Calculated properties

Formula & Space group & Case & Functional & Remark & Result \\
\hline
a-InGaZnO$_{4}$ (cooling rate 3 K/ps) & - & Zn atom (bonded to 4 O; 3.72 Å from the defect) at an O vacancy holding one H (charge -1; as H on metal; the missing O was bonded to 1 In, 1 Ga and 1 Zn; nearest metals In at 1.7 Å, Ga at 1.8 Å, Zn at 2.1 Å, Zn at 2.8 Å and Ga at 3.1 Å) & LAK on r2SCAN geometries & such values missed their lab check; a learned potential made the glass; metals trap two of the electrons, and in HSE06 such forms are almost never as stable as charge +1 & ⁶⁷Zn NQCC (C_Q) 17.2 MHz \\
clean 2×1-reconstructed Si(001) surface & - & band of the umbrella of CH3 bonded to Si (one mode per cell) at the reacting site after the step SiH3CH3(g) → SiH2CH3* + H* (at neighbouring atoms of two dimers in one row (bare Ge and bare Ge)), cell area 2.4 nm² & rev-vdW-DF2 & not checked against measurements; the product may have lower forms & IR intensity per cell with the field normal to the surface 1.8 km/mol \\
(101) surface of α-cristobalite SiO$_{2}$ with a single-silanol density of 4.9 nm⁻² & - & O atom (in C8H21HfN2O; bonded to H and Hf; accepting an H bond from O) of the adsorbed product of the step O-Hf(NEt2)3* + H2O → O-Hf(NEt2)2(OH)* + HNEt2 (earlier: Hf(NEt2)4 binds at O-H and loses NEt2 as HNEt2), 0.61 nm⁻² coverage & r2SCAN ΔSCF on r2SCAN+rVV10 geometries & not checked against measurements; the product may have lower forms & O 1s BE shift from O with 2 bonded H neighbors in H$_{2}$O vapor -2.85 eV; initial-state component of the O 1s binding energy shift with respect to O coordinated by 2 H atoms in gaseous H$_{2}$O -0.15 eV; O 1s BE shift due to final-state effects, referenced to O with 2 bonded H neighbors in H$_{2}$O vapor -2.70 eV \\
clean W(110) & - & (cyclopentadienyl)tris(dimethylamido)hafnium adsorbed on a full inhibitor layer of trimethylamine (bound by NMe3 → C3H8N* + ½ H2; 3.4 per nm²), less one molecule per cell,, 1.48 nm² supercell & r2SCAN+rVV10 & - & d(H_ads–W_surf), shortest 3.02 Å; height of the precursor's Hf relative to the undisturbed layer's topmost non-H atom 2.7 Å; Bader charge of the adsorbate -0.06 e \\
Rh & Fm$\bar{3}$m & interstitial O diffusion, p(H$_{2}$O) = p(H$_{2}$) = 1 bar, assuming a dilute solution and no compound formation & r2SCAN+rVV10 + harmonic transition-state theory on rescaled r2SCAN geometries and vibrations & the same calculation in r2SCAN missed its lab check on diffusivities & log10 permeability in atoms/(m·s) at 100 °C -45.8; log10 permeability in atoms/(m·s) at 400 °C -16.2; log10 permeability in atoms/(m·s) at 800 °C -2.4 \\
hydrogen-passivated Ge(100)-2×1 surface with one hydrogen atom on each dimer atom & - & etch step (*Ge)GeF3 + HF(g) + HF(g) → *GeH + GeF4(g) + HF(g) (HF breaking the last Ge-Ge back bond, with a second HF as the proton's relay; once the site has reacted with 2 HF), 1.28 nm² surface cell & r2SCAN+rVV10 & its k-points omit Γ, so the gap may be too wide & slab HOMO energy vs. vacuum before the reaction step -5.47 eV; slab conduction band minimum (CBM) including surface states, relative to vacuum, before reaction -3.99 eV \\
adsorbed N$_{2}$ on Al/Rh-terminated RhAl(110) & - & - & optB88-vdW//rev-vdW-DF2 & the same calculation in rev-vdW-DF2 missed its lab check & ΔE$_{ads}$ (negative for stable adsorption) -0.53 eV; formation energy relative to NH$_{3}$(g) and H$_{2}$(g) 1.02 eV \\
Ru & P6$_{3}$/mmc & magnesium on the ruthenium sublattice at the γ$_{us}$ configuration for (10$\bar{1}$0) slip by 1/3[$\bar{1}$2$\bar{1}$0] & DFT (r2SCAN) & not checked against measurements & E$_{seg}$ at the site nearest the fault plane, negative for binding -0.607 eV \\